Calculated properties

HfxSi1−xO2 (x = 0.8) in contact with GaN by r2SCAN meta-GGA (remark: a learned potential made the glass) -> gate dielectric density 7.285 g/cc, insulator ε∞ 3.510
Hf0.6Mg0.4O1.37N0.15 in contact with 4H-SiC by r2SCAN meta-GGA (remark: a learned potential made the glass) -> gate dielectric density 7.410 g/cc, insulator ε∞ 3.927
Si0.6Ho0.4O1.8 in contact with 4H-SiC by r2SCAN meta-GGA (remark: a learned potential made the glass) -> gate dielectric density 4.749 g/cc, insulator ε∞ 2.756
Hf0.9Al0.1O1.19N0.51 in contact with monolayer MoS2 by r2SCAN meta-GGA (remark: a learned potential made the glass; this method failed its lab check) -> gate dielectric density 9.011 g/cc, insulator ε∞ 4.977
Al0.5B0.5O1.09N0.27 in contact with GaN by r2SCAN meta-GGA (remark: a learned potential made the glass) -> gate dielectric density 2.304 g/cc, insulator ε∞ 2.555
Y0.7Nd0.3O1.5 in contact with monolayer WSe2 by r2SCAN meta-GGA (remark: a learned potential made the glass; this method failed its lab check) -> gate dielectric density 5.416 g/cc, insulator ε∞ 3.856
ScSmO3 in contact with GaN by r2SCAN meta-GGA (remark: a learned potential made the glass) -> gate dielectric density 5.620 g/cc, insulator ε∞ 4.071
Al0.5Hf0.5O1.27N0.32 in contact with GaN by r2SCAN meta-GGA (remark: a learned potential made the glass) -> gate dielectric density 6.585 g/cc, insulator ε∞ 3.885